First-principles data

According to r2SCAN, trigonal PdCuSn2 in #164 has an average volume per atom of 19.3 Å3/atom.